Q: What does DFT-r2SCAN give for La2Cu2AsO2Se (P4mm)?
A: The calculated Eg is 0.0 eV.

Task: estimate the DFT-HSE06 result for C12H7Br2N (P2_1, no. 4).
Answer: calculated Eg 3.6 eV

Q: What does DFT-HSE06 give for BaUNbO6 (P-31c, no. 163)?
A: The calculated Eg is 3.3 eV.

Task: estimate the DFT-HSE06 result for C16H16CdN6O8 (P-1, no. 2).
Answer: calculated Eg 4.3 eV